Within rev-vdW-DF2, CdGeI4 (C2/m) is found to have a mean distance d_avg of the 3 nearest atoms from the I site of 3.018 Å.